DFT results

Mg1 Se2 Zn1 in P3m1; GGA-PBEsol; C13 36.99 GPa; C33 97.44 GPa; C44 15.46 GPa
TaNbC2 in P4/mmm; GGA-PBEsol; C13 105.9 GPa; C33 804.9 GPa; C44 192.1 GPa
Pd1 Ru1 in P4/mmm; GGA-PBEsol; C13 211.7 GPa; C33 373.5 GPa; C44 169.2 GPa; νH 0.297; vL (polycrystal) 5.974 km s⁻¹; transverse wave speed cT in a polycrystalline solid 3.209 km s⁻¹
CuAu-ordered InGaSb2 in P-4m2; GGA-PBE (remark: doubtful); C13 29.48 GPa; C33 62.80 GPa; C44 28.79 GPa